DFT results

## HfZr2C2 in C2/c
r2SCAN, from the optical spectrum results
plasma frequency ωp of the free electrons: 3.78 eV

## barium tin telluride Ba2SnTe3 in C2/c, monoclinic
hybrid DFT (HSE06) results
calculated VBM–CBM gap: 2.2 eV

## LiCd3 in P63/mmc
DFT (r2SCAN) results
ρ(300 K) for 8 nm × 8 nm wire (r2SCAN, SOC-corrected where applicable): 20.3 μΩ-cm
τ_Drude (300 K, r2SCAN, SOC-corrected where applicable): 12.9 fs
r2SCAN Ziman electron-phonon resistivity at 77 K, SOC-corrected where applicable: 1.47 μΩ-cm
ħω_p (r2SCAN, incl. any SOC correction): 7.07 eV
relative increase in electron-phonon resistivity with temperature at 300 K in r²SCAN (spin-orbit correction included, if any): 0.353 % per K
resistivity anisotropy ρ_max/ρ_min: 1.09

## radium magnesium antimonide RaMg2Sb2 in P-3m1, trigonal
optB86b-vdW results
crystallographic density Dx: 5.16 g/cm^3
energy relative to competing phases: -97 meV atom⁻¹